DFT results

(010)-oriented ordered ZnS0.5Se0.5 surface in Pmc21, slab thickness = 20.2 Å | PBE+D3(BJ) (remark: doubtful: it includes the strain energy of another functional's geometry) | γ_surf: 0.53 J/m^2
(110)-oriented Ti2CoAl3 surface in P4mm, slab thickness = 6.1 Å | PBEsol | γ_surf: 1.79 J/m^2
Pt2Rh in P-3m1, (0001) surface, 13.6 Å film | PET-OMat-S (machine-learned potential) | γ_surf: 1.32 J/m^2
(10-10)-oriented Sc2VN3 surface in P-3m1, slab thickness = 7.9 Å | PET-OMat-S (machine-learned potential) | γ_surf: 2.10 J/m^2
(010)-oriented Ag3CuSn2 surface in Immm, slab thickness = 6.3 Å | PBEsol | γ_surf: 0.84 J/m^2
(010)-oriented alpha-vanadia surface in Pmmn, slab thickness = 5.8 Å | PBEsol | γ_surf: 0.71 J/m^2
alpha-PbO2-type GeO2 in Pbcn, (100) surface, 6.5 Å film | rigid-ion Morse (force field) | γ_surf: 2.79 J/m^2
(100)-oriented LaNi2SnSi surface in I4mm, slab thickness = 4.3 Å | MACE-MPA-0 (machine-learned potential) | γ_surf: 1.06 J/m^2